At the LDA level, an ultrathin sheet of Hf₂TiS₅Se [Cm] (1 layer thick) shows an electron affinity χ of 5.7 eV.

In the lab, BeO (P63mc) shows an electron affinity of 1.5 eV. According to LDA, the (110) surface plane of BeO [F-43m] (film 5.4 angstroms in thickness) has an electron affinity χ of 1.8 eV.

At the HSE06 level, the (010) surface plane of SrCuInSe₃ [P2₁/m] (film 6.1 angstroms in thickness) shows an electron affinity χ of 3.2 eV.

According to r2SCAN, the (001) surface plane of K₂Pd₃Te₄ [Fmmm] (film 20.2 angstroms in thickness) has an electron affinity χ of 3.2 eV.

According to MS-PBEl, the (10-10) surface plane of CsKNa₂Te₂ [P-3m1] (film 13.9 angstroms in thickness) has an electron affinity χ of 2.2 eV.

According to BLYP, the (110) surface plane of LaNiBi [F-43m] (film 9.4 angstroms in thickness) has an electron affinity χ of 2.8 eV.

According to LDA, the (010) surface plane of PbSnS₂ [C2/m] (film 6.2 angstroms in thickness) has an electron affinity χ of 4.1 eV.

At the HSE06 level, the (11-20) surface of LiNbO3-type MgTiO3 [R3c] (5.1 Å film) shows an electron affinity χ of 2.6 eV.

According to HSE06+D3, a sheet of HfZrS4 [C2/m] (2 layers) has an electron affinity χ of 5.1 eV.

According to PBEsol, the (010) surface of Cu2CdGeS3Te [Cm] (11.9 Å film) has an electron affinity χ of 4.5 eV.

At the HSE06 level, the (100) surface plane of inverse perovskite Ba₃GeO [Pnma] (film 3.8 angstroms in thickness) shows an electron affinity χ of 2.0 eV.

At the r2SCAN level, the (11-20) surface plane of RuTlF₆ [R-3m] (film 15.5 angstroms in thickness) shows an electron affinity χ of 6.8 eV.